| crystal | symmetry | system | experimental value | method | result |
|---|---|---|---|---|---|
| HgO | P3221, no. 154 | Cd_Hg defect, 1 in 12 | undoped HgO (Pnma): band gap = 2.15 eV (300 K) | DD-r²SCANH | theoretical largest spacing between adjacent energy levels near the Fermi level 2.683 eV; theoretical energy separation between the highest filled and lowest empty states 2.683 eV |
| Ti4GaC2Se | P-6m2 | Nb substituting for Ti (site 2 of 2), 1 in 16 | - | DFT (PBEsol) | D(E) averaged from about 0.4 eV below to about 0.4 eV above EF 0.327 states/eV per atom |
| Zr2Co | I4/mcm | Ti substituting for Zr, 1 in 16 | - | PET-OMAD-S (machine-learned potential) | substitution energy E_sub 0.14 eV |
| In2NiTe4 | I-4, no. 82 | Ni_In^{×} defect (site 1 of 2), 35-atom cell, from the pure elements | - | PET-OMat-S (machine-learned potential) | defect formation enthalpy ΔHf 0.80 eV |
| CuAgSrBaO4 | Pmmm, no. 47 | - | - | TASK | theoretical band-gap energy 0.00 eV |
| Pt2Nb3TiTa2 | C2, no. 5 | - | - | MS2 | formation energy from the elements -0.49 eV per atom |
| PtHf4S10 | C2/m, no. 12 | - | - | r²SCAN+rVV10 | theoretical band-gap energy 1.37 eV |
| Ba2Ir3O9 | I23 | - | - | DFT (PBEsol) | D(E) averaged from about 0.4 eV below to about 0.4 eV above EF 0.563 states/eV per atom |